Calculated properties

With ωB97M-V//PBE0-D3(BJ), we obtain for the gas-phase reaction Ti(OMe)4(NH3) → Ti(OMe)4 + NH3 (remark: not checked against measurements) a bond-breaking enthalpy at 298 K of 42.9 kJ mol⁻¹, a reaction free energy at 298 K and 1 bar of 2 kJ mol⁻¹, a reaction free energy at 500 K and 1 bar of -24 kJ mol⁻¹ and a reaction free energy at 700 K and 1 bar of -49 kJ mol⁻¹. Calculations on CH3NCH2CH2N(a) → CH2NCH2CH2N(a) + H(a) on NiAl(110)-Al/Ni with RPBE//rev-vdW-DF2 (remark: not checked against measurements) yield a reaction energy relative to isolated adsorbed species, without coadsorbate interactions of 0.44 eV.